DFT results

[r2SCAN] InGaZnO4 (amorphous, low density, 5.24 g/cm³), Zn atom (bonded to 3 O; 2.32 Å from the defect) at an O vacancy holding one H (charge +1; as H on metal; the missing O was bonded to 1 In and 2 Zn; nearest metals In at 1.9 Å, Zn at 2.2 Å, Zn at 2.3 Å, Zn at 3.3 Å and In at 4.1 Å) (remark: such values missed their lab check; a learned potential made the glass; includes a lasting rearrangement of the glass): ⁶⁷Zn NQCC (C_Q) = 48.7 MHz, asymmetry parameter η of the electric field gradient tensor = 0.54